{"formula": "Al3PAs2", "sg": "Cmc21", "case": "(100) surface, 11.9 Å film", "xc": "SevenNet-0 (machine-learned potential)", "surface energy γ [J/m2]": 0.58}
{"formula": "MnCoGe", "sg": "P63/mmc", "case": "Ir substituting for Ge, 1 in 12", "xc": "GGA-PBEsol", "DOS near EF (about ±0.4 eV) [states/eV per atom]": 0.876, "spin polarisation in the vicinity of the Fermi level [%]": 0.56, "net spin magnetic moment per cell [Bohr magnetons]": 30.16, "largest atomic spin magnetic moment [Bohr magnetons]": 2.594}
{"formula": "Ca2FeIr4Ge3", "sg": "#115", "case": "neutral germanium self-interstitial (Ge_i), 30-atom cell", "xc": "PBEsol+DMFT", "remark": "not the ground state", "largest paramagnetic-state d-shell local moment at long times [Bohr magnetons]": 2.430, "maximum short-time (τ = 0) d-shell moment [Bohr magnetons]": 2.686}
{"formula": "Co2AlSi2", "sg": "#164", "case": "silicon-site magnesium (Mg_Si), 8.33% Mg", "xc": "r²SCAN", "DOS near EF (about ±0.4 eV) [states/eV per atom]": 0.427}
{"formula": "Ba2Mg3Si4", "sg": "#12", "xc": "HSE", "DOS near EF (about ±0.4 eV) [states/eV per atom]": 0.213}
{"formula": "Ti3In", "sg": "#221", "xc": "r²SCAN", "mean atomic volume [A^3/atom]": 17.9}
{"formula": "SrAc2S2H4", "sg": "I4/mmm", "case": "neutral Sr-on-Ac antisite, 45-atom cell, from the pure elements", "xc": "HSE", "remark": "doubtful: it includes the strain energy of another functional's geometry", "E_f [eV]": 2.93}
{"formula": "Au2Cu3InSn6", "sg": "Cm", "case": "neutral Sn vacancy (next to 4 Cu), 36-atom cell", "xc": "GGA-PBEsol", "DOS near EF (about ±0.4 eV) [states/eV per atom]": 0.394}
{"formula": "HfTi2MoN4 (11-20)", "sg": "#164", "case": "7.3 Å film", "xc": "GGA-PBEsol", "DOS near EF (about ±0.2 eV) [states/eV per atom]": 0.511}
{"formula": "YbRh2", "sg": "Fd-3m", "case": "Ir substituting for Rh, 1 in 16", "xc": "GGA-PBEsol", "lattice parameter a [Å]": 7.410, "⟨d⟩ from the doped site to its 6 NNs [Å]": 2.616, "relative change in mean atomic volume [%]": 0.103}
{"formula": "HfPt4S2Se8", "sg": "#8", "case": "two-dimensional crystal, 1 layer", "xc": "DFT-LDA", "calculated minimum direct band gap [eV]": 0.849}
{"formula": "Fe6SiSn2", "sg": "#189", "xc": "PET-OMat-S (machine-learned potential)", "bulk modulus [GPa]": 111}